Simulation summary

GaAlN2 [R3m] by DFT (PBEsol) => ΔHf -1.1 eV atom⁻¹
Zn2NCl [R3m] by PBE+D3(BJ) => ΔHf -0.3 eV atom⁻¹
Li2HOI [Pnma] by DFT (PBEsol) => ΔHf -1.5 eV atom⁻¹
Al4P3As [I212121] by PET-MAD-S 1.6+D3(BJ) (machine-learned potential) => ΔHf -0.7 eV atom⁻¹
ReWS2Te2 [Pm] by DFT (PBE) (remark: doubtful: it includes the strain energy of another functional's geometry) => ΔHf -0.2 eV atom⁻¹
In6As2SbP3 [Cm] by PET-OMat-S (machine-learned potential) => ΔHf 0.0 eV atom⁻¹
ZrHfN [Pmn21] by PET-OMat-S (machine-learned potential) => ΔHf -1.3 eV atom⁻¹
GeC7 [P-43m] by MACE-MPA-0 (machine-learned potential) => ΔHf 0.7 eV atom⁻¹
VLi6Br2Cl6 [Fm-3m] by DFT-LDA => ΔHf -1.8 eV atom⁻¹
Ta2PdTe2SSe3, two-dimensional crystal by DFT (PBE) => ΔHf -0.6 eV atom⁻¹
AlGaO3 [Pmn21] by r2SCAN meta-GGA (remark: doubtful: it includes the strain energy of another functional's geometry) => ΔHf -2.5 eV atom⁻¹
SnHfSi2O8 [I-4m2] by DFT (PBE) => ΔHf -2.6 eV atom⁻¹
Ti2SiGe [C2/m] by PET-MAD-S 1.6 (machine-learned potential) => ΔHf -0.5 eV atom⁻¹
TiZr2HfSe8 [P2/m] by r2SCAN+D3(BJ) => ΔHf -1.5 eV atom⁻¹
In2TeSe [P63mc], two-dimensional crystal, 1 layer thick by DFT-LDA => ΔHf -0.3 eV atom⁻¹
LiSrCa3GaAs4 [Cm] by DFT (PBE) => ΔHf -1.0 eV atom⁻¹
NbTi2N3 [Immm] by DFT (PBE) => ΔHf -1.5 eV atom⁻¹
Ti3Nb2C2N3 [Imm2] by r2SCAN meta-GGA => ΔHf -1.4 eV atom⁻¹
Sn2VS3Se3 [Cm], two-dimensional crystal, 1 layer thick by DFT-LDA (remark: doubtful) => ΔHf -0.5 eV atom⁻¹
Ag4Pt3Ir [P-6m2] by DFT (PBE) => ΔHf 0.1 eV atom⁻¹
NbTa2TiC4 [Cmmm] by PET-MAD-S 1.6 (machine-learned potential) => ΔHf -0.8 eV atom⁻¹
Sn4Cu3Au [P-3m1] by DFT (PBE) (remark: doubtful: it includes the strain energy of another functional's geometry) => ΔHf 0.0 eV atom⁻¹
GaInSTe [Pmn21] by DFT (PBE) (remark: doubtful: it includes the strain energy of another functional's geometry) => ΔHf -0.4 eV atom⁻¹
Ti2Nb2CN3 [I4/mmm] by MACE-MPA-0 (machine-learned potential) => ΔHf -1.2 eV atom⁻¹
AgO4I [I-42m] by r2SCAN meta-GGA (remark: doubtful: it includes the strain energy of another functional's geometry) => ΔHf -0.2 eV atom⁻¹
AlCuTi2 [Pmmm] by DFT (PBEsol) => ΔHf -0.2 eV atom⁻¹
Ge3Sn [C2/m] by r2SCAN meta-GGA (remark: doubtful: it includes the strain energy of another functional's geometry) => ΔHf 0.1 eV atom⁻¹
GaInCdS4 [Ama2] by PET-MAD-S 1.6 (machine-learned potential) => ΔHf -0.8 eV atom⁻¹
MoW3S4O4 [Cm] by DFT-LDA (remark: doubtful: it includes the strain energy of another functional's geometry) => ΔHf -1.7 eV atom⁻¹
BAl2N3 [Cm] by MACE-MPA-0 (machine-learned potential) => ΔHf -1.2 eV atom⁻¹
Hg7SeSTe5 [Cm] by DFT-LDA => ΔHf -0.2 eV atom⁻¹
NbTa2Te6 [Cm] by DFT (PBE) => ΔHf -0.4 eV atom⁻¹